- MgZn2Zr (P4/mmm), (100) surface: r2SCAN (remark: on the ZrZn side of (100), with the saddle 0.27 eV below the gas) E_a(H2(g) dissociative adsorption, r2SCAN) 0 eV
- CoNbRu (Ama2), no spin: r2SCAN mass per unit volume 10.06 g/cm3, cohesive energy per atom 5.75 eV atom⁻¹, DOS at the Fermi level 1.446 per eV per atom
- HfNiPZr (P21/m): r2SCAN K_0 169 GPa
- sulvanite-type Cu3TaSe4 (P-43m): r2SCAN mean atomic volume 22.7 A^3/atom